According to r2SCAN ΔSCF on r2SCAN+rVV10 geometries, a surface Ru atom (bonded to 9 Ru, and to Cl of the adsorbate; level with the adsorbate-free surface's top heavy atom; one of 3 alike) beside reacted SiCl2 (split into ClSi (on Ru) and Cl (on Ru)) on Ru(0001) (clean surface) (coverage 0.99 per nm²) (remark: its lab check passed, but had no case like this; other products may be lower) has a core-level Ru 3d5/2 binding energy (from the Fermi level, calibrated to one measured line) of 279.74 eV, a core-level Ru 3d5/2 binding-energy shift (relative to the substrate's own line) of -0.25 eV, an initial-state part of the Ru 3d5/2 shift (relative to the substrate's own line) of -0.20 eV and a final-state (screening) part of the Ru 3d5/2 shift (relative to the substrate's own line) of -0.05 eV.
According to RPBE ΔSCF on r2SCAN+rVV10 geometries, a surface Ru atom (bonded to H, 6 Al and 4 Ru, and to C and In of the adsorbate; 0.2 Å above the adsorbate-free surface's top heavy atom; one of 2 alike) beside intact adsorbed InMe3 on bare RuAl (110) substrate (coverage 1.00 per nm²) (remark: its lab check passed, but had no case like this; its calibration, in a metal, may not carry over; at best metastable, as a reacted form is lower) has a core-level Ru 3d5/2 binding energy (from the Fermi level, calibrated to one measured line) of 278.94 eV.